Computed values

ordered Mg2.5Zn0.5In (C2/m), neutral point defect Zn_Mg (next to 8 Mg and 4 Zn), 32-atom cell, from the pure elements / PET-OMAD-S (machine-learned potential) / ΔE_f: -0.09 eV
HfPt4Se10 (P-3m1), neutral point defect Hf_Pt (site 1 of 2), 45-atom cell, from the pure elements / SOGGA (remark: doubtful: it includes the strain energy of another functional's geometry) / ΔE_f: -1.92 eV
WMoSi4C6 (P3m1), neutral point defect V_C (site 2 of 6), 48-atom cell, from the pure elements / HSE06 (remark: doubtful: it includes the strain energy of another functional's geometry) / ΔE_f: 2.07 eV
HfRuFeGa (F-43m), neutral point defect V_Fe, 32-atom cell, from the pure elements / PBEsol / ΔE_f: 0.69 eV
ScCoPdZn (F-43m), neutral O interstitial, 32-atom cell, from the pure elements / r2SCAN / ΔE_f: -2.23 eV
Ga4Al3N7 (Cm), neutral point defect V_Ga (site 4 of 4), 28-atom cell, from the pure elements / PET-OMat-S (machine-learned potential) / ΔE_f: 7.21 eV
RbAgSiF6 (P312), neutral point defect Si_i, 27-atom cell, from the pure elements / vdW-DF3-opt1 (remark: doubtful: it includes the strain energy of another functional's geometry) / ΔE_f: 2.88 eV
CaHf3N4 (P6_3/mmc), neutral point defect Hf_i, 48-atom cell, from the pure elements / HSE06 (remark: doubtful: it includes the strain energy of another functional's geometry) / ΔE_f: 7.92 eV
Rb3CrH6 (Fm-3m), neutral point defect V_Rb (6-fold site), 40-atom cell, from the pure elements / LDA (remark: doubtful: it includes the strain energy of another functional's geometry) / ΔE_f: 2.21 eV
ordered Sn0.125Ge0.625Si0.25 (Amm2), neutral point defect V_Ge (site 2 of 4), 32-atom cell, from the pure elements / r2SCAN / ΔE_f: 2.90 eV
Rh2PdZn3 (P4/mmm), neutral Zn vacancy (8-fold site), 24-atom cell, from the pure elements / HSE06 (remark: doubtful: it includes the strain energy of another functional's geometry) / ΔE_f: 3.35 eV
TaPtTe5 (Cmcm), neutral H interstitial, 42-atom cell, from the pure elements / r²SCAN+rVV10 (remark: doubtful: it includes the strain energy of another functional's geometry) / ΔE_f: 0.86 eV
Y2Pt2Pd4B (I4/mmm), neutral point defect H_i, 36-atom cell, from the pure elements / rev-vdW-DF2 (remark: doubtful: it includes the strain energy of another functional's geometry) / ΔE_f: 0.82 eV
Zr2WMoS8 (Pmm2), neutral point defect F_i, 24-atom cell, from the pure elements / PET-MAD-S 1.6 (machine-learned potential) (remark: doubtful: it includes the strain energy of another functional's geometry) / ΔE_f: -1.45 eV
Y3Sc2InN6 (P-3m1), neutral Y vacancy (site 1 of 2), 48-atom cell, from the pure elements / OFR2 (remark: doubtful: it includes the strain energy of another functional's geometry) / ΔE_f: 8.97 eV
MgPt3 (Cmmm), neutral point defect Mg_Pt (next to 2 Mg and 10 Pt), 32-atom cell, Pt-rich / optB88-vdW (remark: doubtful: it includes the strain energy of another functional's geometry) / ΔE_f: 0.92 eV